crystal, symmetry, system, functional, remark, result
a-HfO2 with an OH site density of 6.7 sites/nm², -, "(cyclopentadienyl)tris(dimethylamido)hafnium adsorbed on a full inhibitor layer of butyl(dimethylamino)dimethylsilane (bound by SiMe2(nBu)(NMe2) + H* → SiC6H15* + C2H7N; 2.5 per nm²), less one molecule per cell,, surface cell area 1.19 nm²", optB88-vdW//r2SCAN+rVV10, not checked against measurements; one patch of a glass that a learned potential made, molecular adsorption energy (negative if bound) -1.24 eV
amorphous In-Ga-Zn oxide (In:Ga:Zn = 3:1:2), -, "O atom (bonded to 1 In, 2 Ga and 2 Zn; to 1 In, 2 Ga and 1 Zn without the defect; 3.44 Å from the defect) at an O vacancy holding one H (charge -1; as H on metal; the missing O was bonded to 3 In and 1 Zn; nearest metals In at 1.7 Å, In at 2.1 Å, In at 2.5 Å, In at 2.7 Å and Zn at 3.7 Å)", LAK on r2SCAN geometries, "such values missed their lab check; a learned potential made the glass; it may ionize in a larger cell; metals trap two of the electrons, and in HSE06 such forms are almost never as stable as charge +1", ¹⁷O quadrupole coupling C_Q (eQV_zz/h) 3.06 MHz
clean W(110) surface, -, "tetrakis(tert-butoxo)hafnium adsorbed on a full inhibitor layer of 3-hexyne (bound by hexyne → C6H9* + ½ H2; 3.4 per nm²), 10 Pa gas pressure, 1.48 nm² cell", transition-state theory on r2SCAN+rVV10, not checked against measurements; with estimated vibrations, "log10 of the equilibrium fractional coverage by the intact molecule at 250 °C, ignoring reactions -9.6"
"In-Ga-Zn oxide (amorphous, 4:1:1 metal atomic ratio)", -, "O atom (neighbours Zn at 1.89 Å (which has 4 O), Zn at 1.96 Å (5 O), In at 1.98 Å (5 O); 2.5 Å from the defect) at an O vacancy holding one H (charge -1; as H on metal; the missing O was bonded to 4 In; nearest metals Ga at 1.7 Å, In at 1.7 Å, In at 1.8 Å, In at 3.2 Å and Zn at 3.6 Å)", HSE06 ΔSCF on r2SCAN geometries, "not checked against measurements; a learned potential made the glass; it may ionize in a larger cell; metals trap two of the electrons, and in HSE06 such forms are almost never as stable as charge +1; without the cell's charged background, about 0.2 eV higher per unit of positive charge", XPS chemical shift ΔEb of the O 1s level relative to its mean in the defect-free film -0.76 eV
zinc-blende GeSi, F-43m, "Pd on Si's site, with the pure elements as reservoirs", rev-vdW-DF2 with HSE06 band edges, not checked against measurements, defect formation energy at mid-gap 0.96 eV; most stable charge state with the Fermi level at midgap 0.00 e
a-Ta2O5 with an OH site density of 4.7 sites/nm², -, "acetic acid adsorbed, surface cell area 1.27 nm²", transition-state theory on r2SCAN+rVV10, not checked against measurements; one patch of a glass that a learned potential made; the slab has a lower form, "Arrhenius activation energy for molecular desorption (250 °C) 1.51 eV; log10 of the pre-exponential for desorption of the adsorbed molecule without reaction, in s⁻¹, at 250 °C 18.1; log10(k_des/s⁻¹) for molecular desorption at 150 °C 0.2; log10(k_des/s⁻¹) for molecular desorption at 250 °C 3.6; log10(k_des/s⁻¹) for molecular desorption at 350 °C 5.9; log10(k_des/s⁻¹) for molecular desorption at 450 °C 7.6"
bare Cu(111), -, "inhibitor layer of butanethiol (bound by BuSH → C4H9S* + ½ H2), 1.48 nm² cell", optB88-vdW//r2SCAN+rVV10, r2SCAN+rVV10 missed its lab check on layers' densities and losses, "full-layer coverage, until sites run out or further molecules gain over 1.1 eV less than the first 6.1 molecules per nm²"
polar orthorhombic (Pca21) ZrO2 with Ca on 3.12% of the cation sites and compensating vacancies on 1.56% of the O sites, -, "(001) film at 0% biaxial strain, one quasi-random Zr31CaO63 cell, uniform polarization reversal through the tetragonal structure", GGA-PBEsol, not checked against measurements, "polarization reversal barrier 32.4 meV per formula unit; ΔE(reversed − initial), same dopant site occupancy 12.9 meV per formula unit; spontaneous polarisation along c, taken as half the switched charge 49.4 μC/cm2"
amorphous-phase InGaZnO4, -, "O atom (bonded to 1 In, 1 Ga and 1 Zn; 2.74 Å from the defect) at an O vacancy (charge 0; the missing O was bonded to 2 In and 1 Zn; nearest metals In at 1.8 Å, In at 1.8 Å, Zn at 2.9 Å, Zn at 3.4 Å and Ga at 3.6 Å)", r²SCAN, such values missed their lab check; a learned potential made the glass, ¹⁷O quadrupole coupling C_Q (eQV_zz/h) -3.53 MHz; ηQ 0.73
the gas-phase reaction Co(iPr-fmd)3 → Co(iPr-fmd)2 + iPr-fmd, -, "iPr-fmd: N,N'-diisopropylformamidinato", PBE0-D3(BJ), not checked against measurements; the functionals disagree widely, bond strength as the dissociation enthalpy at T = 298 K 138.1 kJ/mol; entropy change of the reaction at 298 K and 1 bar 290 J/(mol K)
"HfCp(NMe2)3 adsorbed on chlorinated rutile TiO2(110), with 2.6 terminal Cl and 2.6 bridging Cl per nm²", -, "undissociated, 0.87 molecules/nm²", r2SCAN+rVV10, "the gap nearly closes, so it's sensitive to the cell and method", "adsorbate charge state from Bader charge analysis (net charge, electron gain negative) 0.44 e; ΔE_vac on adsorption -1.87 eV; magnitude of the net Hirshfeld spin moment on the adsorbate 0.46 μB"
"single Si adatom on bare CoSi2(111), ending in a Si-Co-Si trilayer", -, -, r2SCAN+rVV10, -, "distance to the closest Si atom at the energetically most favorable site 2.41 Å; vertical distance above the outermost atom of the clean surface, at the minimum-energy site 0.76 Å; Bader charge at the lowest-energy site 0.17 e; abs(μ_spin) on the adatom (Hirshfeld, lowest site) 0.00 μB"
gas-phase dissociative electron attachment e⁻ + ZnEt(SMe) → Zn(SMe) + C2H5⁻, -, -, B2GP-PLYP-D3(BJ)//ωB97X-D3(BJ), not checked against measurements, thermochemical threshold at 0 K 3.11 eV
MgIn, "P4/mmm, tetragonal", -, TASK, not checked against measurements, "product of bulk resistivity and electron mean free path for current along a, with constant mean free path 8.86 ×10⁻¹⁶ Ω m²; ρ₀λ product along c (constant mean free path approximation) 10.2 ×10⁻¹⁶ Ω m²; product of bulk resistivity and electron mean free path, averaged over current directions, with constant mean free path 9.26 ×10⁻¹⁶ Ω m²"
gaseous TiCl3(OSiH3), -, name: trichloro(siloxo)titanium, r2SCAN-D4//ωB97X-D3(BJ), not checked against measurements; the ion is at best metastable, adiabatic ionization potential 10.64 eV
isolated system of one neutral hydrogen atom and one neutral scandium atom, -, "pair energy minus the sum of the isolated-atom energies, lowest state found", scalar-relativistic ωB97M-V, not checked against measurements, interaction energy at a separation of 0.05 Å 4310.1 eV; interaction energy at a separation of 0.07 Å 2755.2 eV; interaction energy at a separation of 0.1 Å 1647.1 eV; interaction energy at a separation of 0.125 Å 1168.1 eV; interaction energy at a separation of 0.15 Å 872.9 eV; interaction energy at a separation of 0.2 Å 540.6 eV